| Crystal | Symmetry | System | Method | Remark | Result |
|---|---|---|---|---|---|
| Ca-Ir-Zn-Ga compound Ca2Ir3ZnGa4 | P-4m2, #115 | cadmium incorporated on the gallium sublattice (Cd_Ga) (site 2 of 3), substituted fraction x = 1/16 | r2SCAN | - | DOS within ~0.4 eV of EF 0.426 states/eV per atom |
| CrB-type TaB | - | zirconium incorporated on the tantalum sublattice (Zr_Ta), substituted fraction x = 1/14 | HSE06 | - | DOS within ~0.4 eV of EF 0.157 states/eV per atom |
| rock-salt MnN | Fm-3m | F substituting for N, 1 in 16 | HSE06 | not the ground state | DOS within ~0.4 eV of EF 0.198 states/eV per atom; electron spin polarization in an energy window around EF 86.74 %; net μ_spin per cell 65.95 μB; largest local magnetic moment (spin contribution) 4.104 μB |
| Ba-Mg-Ag-In compound BaMgAg2In | I-4m2, #119 | cesium incorporated on the barium sublattice (Cs_Ba), substituted fraction x = 1/5 | LDA | - | DOS within ~0.4 eV of EF 0.553 states/eV per atom |
| Mo3SnS6Se2 | P3m1, #156 | arsenic incorporated on the sulfur sublattice (As_S) (site 2 of 6), substituted fraction x = 1/18 | HSE06 | - | DOS within ~0.4 eV of EF 0.095 states/eV per atom |
| niobium tungsten titanium oxide NbWTi2O8 | Cmm2, #35 | neutral vacancy on the titanium sublattice (V_Ti) (site 1 of 2), 24 atoms/cell | HSE06 | doubtful: the average over energy may be far from the value at the Fermi level itself, and can even change the other way | DOS within ~0.4 eV of EF 0.060 states/eV per atom |
| Sr-Rh-Pt-Ga compound Sr2Rh3PtGa4 | P-4m2, #115 | neutral vacancy on the rhodium sublattice (V_Rh) (5-fold site), 30 atoms/cell | rev-vdW-DF2 | - | DOS within ~0.4 eV of EF 0.459 states/eV per atom |
| Nb3WSeTe7 | Cm | - | TM | - | DOS within ~0.4 eV of EF 0.631 states/eV per atom |
| scandium germanide ScGe2 | C2/c, #15 | - | HISS | - | DOS within ~0.4 eV of EF 0.303 states/eV per atom |
| Sc5CSe4 | I4/m, #87 | phosphorus incorporated on the selenium sublattice (P_Se), substituted fraction x = 1/12 | r2SCAN | - | DOS within ~0.4 eV of EF 0.438 states/eV per atom |
| vanadium niobium tantalum carbide VNb2TaC4 | P4/mmm, #123 | - | vdW-DF-cx | doubtful: the cells may differ in a second way, such as a distortion that only some of them made, so their differences needn't come from the stated change | DOS within ~0.4 eV of EF 0.462 states/eV per atom |
| PtTe2 | C2/m | - | r2SCAN+D3(BJ) | - | DOS within ~0.4 eV of EF 0.288 states/eV per atom |